First-principles data

an isolated neutral Ca–Ca atom pair (unrestricted formalism, lowest electronic state obtained) was studied in scalar-relativistic Hartree-Fock (remark: unlike r2SCAN's), where its net number of unpaired electrons at 0.3 Å equals 2, its net number of unpaired electrons at 1 Å equals 6, its net number of unpaired electrons at 1.5 Å equals 0.00, its net number of unpaired electrons at 1.6 Å equals 0.00, its net number of unpaired electrons at 2.4 Å equals 0.00 and its net number of unpaired electrons at 2.6 Å equals 0.00.

H₂O adsorbed on TiN(111) with a full monolayer of NH at the next N lattice sites (non-dissociative adsorption, θ = 1.08 nm⁻²) was studied in r2SCAN+rVV10 (remark: an idealized termination), where its q_ads (Bader, net) equals -0.02 e and its ΔΦ equals 0.37 eV.

Within rev-vdW-DF2, the reaction Al(C₂H₅)₂* + TaI₅* → Al(C₂H₅)₂I* + TaI₄* on the Al-terminated Al₃Ta(110) surface (remark: this method puts whole depositions too far uphill) is found to have an energy of reaction with all species adsorbed separately of -1.66 eV.

Within transition-state theory on r2SCAN+rVV10, the reaction CH3(g) + H* → CH4(g) (abstraction by a radical) at a surface Si atom on H-passivated Si(110) (1.25 nm² supercell) (remark: this method missed its lab check on barriers) is found to have a log_10 r for barrier crossing from the gas phase (r in s⁻¹ per unoccupied site, p = 1 Torr, T = 400 °C) of 4.0, a log_10 r for barrier crossing from the gas phase (r in s⁻¹ per unoccupied site, p = 1 Torr, T = 600 °C) of 4.1, a log_10 r for barrier crossing from the gas phase (r in s⁻¹ per unoccupied site, p = 1 Torr, T = 800 °C) of 4.2 and a log_10 r for barrier crossing from the gas phase (r in s⁻¹ per unoccupied site, p = 1 Torr, T = 1000 °C) of 4.3.

the reaction cyclo[CH(SiH3)CHCHCHCH]* → (Cp)* + SiH3* on Si-terminated CoSi2(111) was studied in rev-vdW-DF2, where its d(Si–C) at the transition state for the bond being cleaved equals 2.28 Å, its modulus of the imaginary harmonic frequency of the transition structure on a rigid slab equals 234 1/cm, its net QTAIM charge on the adsorbate in the transition state equals -0.37 e and its zero-point energy correction to the forward activation energy equals -0.05 eV.

Within r²SCAN, an In atom (with a share of the trapped electrons; neighbours O at 2.05, 2.24, 2.27 and 2.31 Å; nearest metal In at 3.12 Å; 1.84 Å from the defect) at an O vacancy (charge 0; the missing O was bonded to 3 In and 1 Zn; nearest metals In at 1.8 Å, Zn at 2.4 Å, In at 2.6 Å, In at 2.7 Å and In at 3.0 Å) in amorphous In-Zn oxide (In:Zn = 5:1) (remark: such values missed their lab check, which had only other elements; a learned potential made the glass; it may ionize in a larger cell) is found to have a ¹¹⁵In quadrupolar coupling constant C_Q of -193 MHz and a quadrupolar asymmetry of 0.71.

Cu_Hf in HfZrO₄ [Pc] (N↑ − N↓ equivalent to 1 μB at q = -2 and 0 μB at q = -3) was studied in DD-r2SCAN (remark: such values missed their lab check), where its emission bandwidth at 0 K for electron capture by a center of charge -2 equals 0.45 eV.

Within ωB97M-V//ωB97X-D3(BJ), the gas-phase ion-pair formation e⁻ + Bi(vinyl)3 → Bi(vinyl)2⁺ + C2H3⁻ + e⁻ (remark: not checked against measurements) is found to have a thermochemical onset at 0 K of 8.69 eV.

gaseous MgF(NH2)⁺ (doublet, cation of: amidofluoromagnesium) was studied in ωB97X-D3(BJ), where its zero-point energy E_ZP equals 0.695 eV, its harmonic frequency of the softest vibrational mode equals 79 1/cm and its highest normal-mode frequency (harmonic) equals 3513 1/cm.

An In atom (bonded to 6 O; 2.58 Å from the defect) at interstitial H (charge +1; as a hydroxyl; nearest metals In at 2.6 Å, Zn at 2.6 Å, In at 2.6 Å, Ga at 2.7 Å and Zn at 2.9 Å) in amorphous InGaZnO₄ quenched at 3 K/ps was studied in HSE06 on r2SCAN geometries (remark: such values missed their lab check, which had only other elements; a learned potential made the glass; includes a lasting rearrangement of the glass), where its ¹¹⁵In quadrupolar coupling constant C_Q equals 232 MHz.

Within HSE, a C atom (bonded to 2 H at 1.08 to 1.09 Å and 2 C at 1.60 Å; bonded to the added H; 0.6 Å into the 4H-SiC from the interface at the Si face (0001) of 4H-SiC) at a regular C-C bond with added H (charge -1; 0.5 Å into the 4H-SiC from the interface at the Si face (0001) of 4H-SiC) in a stack of SiO₂/4H-SiC (polar faces, model 4) (remark: one small model of the interface; the named bond stays whole, and another breaks) is found to have an IAO-derived net atomic charge q(C) in the ground state of -0.30 e.

Within r2SCAN-D4//ωB97X-D3(BJ), the reactant complex of the gas-phase abstraction Rh(EtCp)(chd) + H → Rh(cyclo[C(CH2CH2)CHCHCHCH])(chd) + H2 (doublet; chd: 1,3-cyclohexadiene) (remark: not checked against measurements) is found to have a ΔH(298 K) relative to separated reactants of -122.7 kJ/mol.

Within ωB97M-V//ωB97X-D3(BJ), gaseous SiF3(SMe) (name: trifluoro(methanethiolato)silane) is found to have a S 3p weight in the hole orbital created by vertical ionization of 86 %, a H 1s weight in the hole orbital created by vertical ionization of 5 % and an rms radius of the hole orbital for vertical ionization of 1.4 Å.

Within RPBE//rev-vdW-DF2, CHC(O)CHO on Cu(111) (remark: the same calculation in rev-vdW-DF2 missed its lab check) is found to have an E_f [CH₄(g)/H₂O(g)/H₂(g) reference] of 6.69 eV.

Within PBEsol on rescaled r2SCAN geometries, a freestanding 0.73-nm-diameter nanowire oriented along the [101̄0] direction of TaN [P6̄m2] (20 atoms per unit cell, composition Ta₁₀N₁₀) (remark: this method missed its lab check on elements' work functions; counted from a Fermi level inside its gap) is found to have an electron work function of 4.04 eV.

Within ωB97X-D3(BJ), gaseous SI (name: sulfur monoiodide) is found to have a zero-point energy E_ZP of 0.027 eV and an ω_harm of 430 1/cm.